Calculated properties

Task: estimate the DFT (LDA) result for ReNBr (P-6m2).
Answer: energy of formation 0.2 eV per atom

Q: What does DFT-PBEsol give for Cu5Ge2 (R-3m)?
A: The energy of formation is 0.0 eV per atom.

Task: estimate the DFT-PBE result for SnSi7C4Ge4 (P3m1) (remark: doubtful: it includes the strain energy of another functional's geometry).
Answer: energy of formation 0.4 eV per atom

Q: What does rev-vdW-DF2 give for Sn3C2Ge (P63mc)?
A: The energy of formation is 0.7 eV per atom.

Q: What does RPBE give for Lu2ZrN2S2 (P-6m2) (remark: doubtful: it includes the strain energy of another functional's geometry)?
A: The energy of formation is -1.4 eV per atom.

Q: What does DFT-PBE give for Ho9V4B (Cmcm)?
A: The energy of formation is 0.2 eV per atom.

Q: What does PET-MAD-S 1.6 (machine-learned potential) give for AuInNF (R3m) (remark: doubtful: it includes the strain energy of another functional's geometry)?
A: The energy of formation is -0.2 eV per atom.

Task: estimate the SevenNet-l3i5 (machine-learned potential) result for PdSe (P42/m).
Answer: energy of formation -0.3 eV per atom

Q: What does DFT-PBE give for BaSrZrTiO6 (I-4) (remark: doubtful: it includes the strain energy of another functional's geometry)?
A: The energy of formation is -3.2 eV per atom.

Q: What does DFT-r2SCAN give for TaWSe8 (P422)?
A: The energy of formation is -0.4 eV per atom.

Q: What does PBE+SOC give for InN?
A: The energy of formation is 0.0 eV per atom.
Experimentally, it has a formation enthalpy of -17 kJ/mol.

Q: What does DFT-PBE give for SrPd2Ge2 (I4/mmm)?
A: The energy of formation is -0.7 eV per atom.

Task: estimate the DFT-PBE result for Sn2S3Se (P3m1) (remark: doubtful: it includes the strain energy of another functional's geometry).
Answer: energy of formation 0.0 eV per atom

Task: estimate the MACE-MPA-0 (machine-learned potential) result for CaCu2GeSe4 (I-4).
Answer: energy of formation -0.6 eV per atom

Task: estimate the PET-MAD-S 1.6 (machine-learned potential) result for CsInCl2 (Cmcm).
Answer: energy of formation -1.6 eV per atom

Task: estimate the DFT-PBEsol result for CdMg3SSe3 (R3m).
Answer: energy of formation -1.1 eV per atom

Q: What does PET-OMat-S (machine-learned potential) give for In2Ga3Sb5 (R3m)?
A: The energy of formation is -0.1 eV per atom.

Task: estimate the DFT-PBE result for Sc2MnS4Cl2 (I4/mmm).
Answer: energy of formation -1.3 eV per atom

Task: estimate the SevenNet-0 (machine-learned potential) result for Hf2TiSe6 (Immm) (remark: doubtful: it relaxed to a cell whose proportions differ from the given one's by over 8%).
Answer: energy of formation -1.1 eV per atom

Q: What does r²SCAN+D3(BJ) give for YSc2InN4 (I-4m2)?
A: The energy of formation is -1.6 eV per atom.

Q: What does SevenNet-0+D3(BJ) (machine-learned potential) give for GaIn3O6 (R3)?
A: The energy of formation is -1.7 eV per atom.

Task: estimate the MACE-MPA-0 (machine-learned potential) result for MnHg2Ge2 (Fmmm) (remark: not the ground state).
Answer: energy of formation 0.1 eV per atom

Task: estimate the DFT-PBEsol result for Mg3NF3 (Pm-3m).
Answer: energy of formation -2.6 eV per atom

Task: estimate the DFT-PBE result for Pb2LaBiO6 (P4/mmm).
Answer: energy of formation -1.3 eV per atom